{"compound": "Te4O9", "space_group": "R-3", "system": "Fe substituting for Te (6-fold site), 1 in 8", "method": "r²SCAN+rVV10", "a-axis length [Å]": 9.256, "c-axis lattice parameter [Å]": 14.03, "average of the 6 shortest interatomic distances from the doping site [Å]": 1.855, "ΔV_atom/V_atom [%]": -3.970}
{"compound": "TaAs (tantalum arsenide)", "space_group": "I4_1md", "system": "Pt at the Ta position, 1 of 18 replaced", "method": "r2SCAN", "a-axis length [Å]": 3.444, "c-axis lattice parameter [Å]": 11.73, "average of the 6 shortest interatomic distances from the doping site [Å]": 2.673, "ΔV_atom/V_atom [%]": 0.216}
{"compound": "CaGe2O5", "space_group": "P-1", "system": "Ti at the Ge position (site 2 of 3), 1 of 12 replaced", "method": "HSE06", "a-axis length [Å]": 5.446, "b-axis length [Å]": 5.545, "c-axis lattice parameter [Å]": 6.948, "average of the 6 shortest interatomic distances from the doping site [Å]": 1.947, "ΔV_atom/V_atom [%]": 0.963}
{"compound": "ZrCuAl", "space_group": "P-6m2", "method": "r2SCAN", "a-axis length [Å]": 4.217, "c-axis lattice parameter [Å]": 6.565}